DFT results

| crystal | symmetry | case | theory | remark | result |
|---|---|---|---|---|---|
| BaCaNb2O6 | Amm2 | lattice parameters set to BaCaTi2O6 values | PBE | - | mean distance to the nearest neighbour 2.127 Å; mean distance from the Nb site to its 6 nearest neighbours 1.991 Å |
| AuGaS2 | C2/m | lattice parameters set to AuInS2 values | PBE | - | mean distance to the nearest neighbour 2.576 Å; mean distance from the Ga site to its 6 nearest neighbours 2.686 Å |
| OsGe | P2_13 | +1.6% (111) biaxial strain, out-of-plane dimension fixed | PBEsol | - | mean distance to the nearest neighbour 2.448 Å; shortest distance from Os to its first shell of neighbours 2.433 Å; longest distance from Os to its first shell of neighbours 2.500 Å |
| W3VO8 | C2/m | lattice parameters set to Ti3VO8 values | PBEsol | - | mean distance to the nearest neighbour 1.901 Å; mean distance from the W site to its 6 nearest neighbours 1.963 Å |
| permingeatite (Cu3SbSe4) | - | sheared by +1.5% between the [110] and [001] axes | r²SCAN | - | mean distance to the nearest neighbour 2.424 Å; shortest distance from Se to its first shell of neighbours 2.397 Å; longest distance from Se to its first shell of neighbours 2.619 Å |
| BiSb3Pb4O14 | R-3m | on the lattice of BiSb3Sn4O14 | PBE | - | mean distance to the nearest neighbour 2.187 Å; mean distance from the Pb site to its 6 nearest neighbours 2.145 Å |
| Mn2CoAu | P4/mmm | sheared by +1.8% between the [110] and [001] axes | PBEsol | not the ground state | mean distance to the nearest neighbour 2.535 Å; shortest distance from Co to its first shell of neighbours 2.479 Å; longest distance from Co to its first shell of neighbours 2.521 Å |
| Ni15Al4Ge | P4/mmm | sheared by +1.5% between the [110] and [001] axes | PBEsol | - | mean distance to the nearest neighbour 2.474 Å; shortest distance from Al to its first shell of neighbours 2.473 Å; longest distance from Al to its first shell of neighbours 2.511 Å |
| In2Ga2SeTe3 | Pmm2 | sheared by +3% between the [001] and [100] axes | r²SCAN | - | mean distance to the nearest neighbour 2.865 Å; shortest distance from Ga to its first shell of neighbours 2.774 Å; longest distance from Ga to its first shell of neighbours 3.038 Å |
| MnCo | Pm-3m | +3% (111) biaxial strain, out-of-plane dimension fixed | PBEsol | - | mean distance to the nearest neighbour 2.433 Å; shortest distance from Mn to its first shell of neighbours 2.433 Å; longest distance from Mn to its first shell of neighbours 2.498 Å |
| monoclinic WO3 | P2_1/c | -2.4% [100] uniaxial strain, lateral dimensions fixed | PBE | - | mean distance to the nearest neighbour 1.811 Å; shortest distance from O to its first shell of neighbours 1.778 Å; longest distance from O to its first shell of neighbours 2.012 Å |
| ZrSi4C5 | R3m | lattice parameters set to GeSi4C5 values | PBE | - | mean distance to the nearest neighbour 1.874 Å; mean distance from the Zr site to its 4 nearest neighbours 2.080 Å |
| SrMgGe | F-43m | lattice parameters set to CaMgGe values | PBEsol | - | mean distance to the nearest neighbour 2.911 Å; mean distance from the Sr site to its 4 nearest neighbours 2.911 Å |
| MoSiC2 | P3m1 | +4.5% (11-20) biaxial strain, out-of-plane dimension fixed | PBEsol | - | mean distance to the nearest neighbour 1.972 Å; shortest distance from Si to its first shell of neighbours 1.923 Å; longest distance from Si to its first shell of neighbours 2.033 Å |
| CoTi | Pm-3m | on the lattice of CoFe | PBEsol | - | mean distance to the nearest neighbour 2.422 Å; mean distance from the Ti site to its 8 nearest neighbours 2.422 Å |
| ordered Sn0.25Si0.25Ge0.5 | P3m1 | +2% (0001) biaxial strain, out-of-plane dimension fixed | PBE | - | mean distance to the nearest neighbour 2.560 Å; shortest distance from Si to its first shell of neighbours 2.559 Å; longest distance from Si to its first shell of neighbours 2.651 Å |
| GaSbS3 | - | sheet | PBEsol | - | mean distance to the nearest neighbour 2.385 Å; height between the outermost atoms 6.559 Å; lattice constant a 3.574 Å; lattice constant b 13.76 Å; mean distance from the Ga site to its 3 nearest neighbours 2.292 Å |
| AuCuSn2 | P-3m1 | -4.5% [1-100] uniaxial strain, lateral dimensions fixed | PBE | - | mean distance to the nearest neighbour 2.688 Å; shortest distance from Sn to its first shell of neighbours 2.708 Å; longest distance from Sn to its first shell of neighbours 2.841 Å |
| beta-LiGaO2 | - | -1.5% [010] uniaxial strain, lateral dimensions fixed | PBEsol | - | mean distance to the nearest neighbour 1.871 Å; shortest distance from O to its first shell of neighbours 1.846 Å; longest distance from O to its first shell of neighbours 1.969 Å |
| SnSe | - | sheet, +0.75% biaxial strain in its plane | PBE | - | mean distance to the nearest neighbour 2.720 Å; height between the outermost atoms 2.745 Å; shortest distance from Sn to its first shell of neighbours 2.720 Å; longest distance from Sn to its first shell of neighbours 3.285 Å |
| BeZn3Te4 | P3m1 | sheared by +3.6% between the [1-100] and [0001] axes | PBEsol | - | mean distance to the nearest neighbour 2.549 Å; shortest distance from Be to its first shell of neighbours 2.444 Å; longest distance from Be to its first shell of neighbours 2.538 Å |
| WMo3Se2Te6 | P-6m2 | sheared by +1.12% between the [11-20] and [1-100] axes | rev-vdW-DF2 | - | mean distance to the nearest neighbour 2.670 Å; shortest distance from Se to its first shell of neighbours 2.566 Å; longest distance from Se to its first shell of neighbours 2.575 Å |
| TiWRh2 | P4/mmm | +1.6% (001) biaxial strain, out-of-plane dimension fixed | PBEsol | - | mean distance to the nearest neighbour 2.733 Å; shortest distance from Ti to its first shell of neighbours 2.732 Å; longest distance from Ti to its first shell of neighbours 2.827 Å |
| Ni3Sn2Sb2 | C2/m | +3% [001] uniaxial strain, lateral dimensions fixed | LDA | - | mean distance to the nearest neighbour 2.552 Å; shortest distance from Ni to its first shell of neighbours 2.501 Å; longest distance from Ni to its first shell of neighbours 2.839 Å |